| Crystal | Space group | System | Functional | Result |
|---|---|---|---|---|
| Ca₃FeN₃ (001) surface | Cmcm | 7.4 Å thick layer | MS1 | maximum local spin moment 2.280 μB |
| SrMg₂InSn | I4mm | La substitutional on Sr, substituted fraction x = 1/9 | r2SCAN meta-GGA | energy of substitution -0.09 eV |
| MgPdGa | Pnma | - | HSE06 hybrid DFT | DOS within ~0.4 eV of EF 0.261 states/eV per atom |
| Zr₄N₅ (100) surface | I4/m | 14.4 Å thick layer | r2SCAN meta-GGA | calculated band gap Eg 0.00 eV |